First-principles data

| crystal | space group | method | result |
|---|---|---|---|
| GdPt2In | P63/mmc | r²SCAN | E_f -1.03 eV atom⁻¹ |
| HfTiInN (0001) surface | P-3m1 | r²SCAN | E_surf 1.89 J m⁻² |
| Ga27As26N | P1 | HSEsol | net spin moment 0.00 μ_B/atom |
| BaCu10P4 | C2/m | r²SCAN | E_f -0.28 eV atom⁻¹ |
| Cu2HgSiTe2Se2 | Fmm2 | r²SCAN+rVV10 | mass per unit volume 6.41 g cm⁻³; energy above the lowest-energy combination of other phases 37 meV atom⁻¹; cohesive energy 3.23 eV atom⁻¹ |
| Ti2CoNi | P4/mmm | r²SCAN | E_f -0.36 eV atom⁻¹ |
| BaNpO3 | Pm-3m | the free ion's multiplets | μ_eff (free f ion, 300 K) 3.8 μ_B |
| AgAl3As2Se2 | P-4m2 | HSE06 | E_f -0.67 eV atom⁻¹ |
| NbPt2 (013) surface | Immm | r²SCAN | work function 4.80 eV |
| MgZr4C3 | R-3m | r²SCAN | particle elongation (Gibbs–Wulff construction) 1; flatness of the Wulff polyhedron 1.41; surface area fraction of the dominant form on the equilibrium crystal shape 45.9 %; Wulff-shape surface energy Σγ_hkl A_hkl/ΣA_hkl 1.62 J m⁻²; energy of formation of a 5 nm nanocrystal -0.575 eV atom⁻¹; Wulff crystal sphericity 0.87 |
| SrCaPb | Pnma | optB86b-vdW | E_f -0.64 eV atom⁻¹ |
| W7MoSe16 | P-6m2 | r²SCAN+rVV10 | mass per unit volume 8.84 g cm⁻³; energy above the lowest-energy combination of other phases 0 meV atom⁻¹; cohesive energy 5.11 eV atom⁻¹ |
| VMnCoGa (100) surface | P-43m | r²SCAN | E_surf 2.07 J m⁻² |
| Hf4N | C2/m | r²SCAN | net spin moment 0.00 μ_B/atom |
| Ca2MnF6 | I4/mmm | r²SCAN+U+rVV10 | E_f -3.81 eV atom⁻¹ |
| Ga2SiTe | P-4m2 | r²SCAN+rVV10 | compression modulus 60 GPa |